First-principles data

PbGe2Br6 in R-3m, neutral Li interstitial, 36-atom cell by HLE16 (remark: doubtful) → total spin moment per cell 0.247 μB, max. atomic spin moment ms 0.029 μB
rhombohedral Ni₂InTaO₆ in #146, nitrogen-on-oxygen substitution (site 1 of 2), site fraction 1/24 by r2SCAN+rVV10 → total spin moment per cell 1 μB, max. atomic spin moment ms 1.645 μB